Er2SiO5 (space group C2/c)
functional: r2SCAN
formation energy from the elements: -3.7 eV/atom